DFT results

- Er$_{2}$Te$_{4}$O$_{11}$ in C2/c, No. 15: r2SCAN shifted to the HSE06 gap n(0) 2.09, high-frequency relative permittivity 4.36, index of refraction n for 589 nm light 2.14, static electronic birefringence 0.237, Δn(589 nm) 0.263, V$_{d}$ 27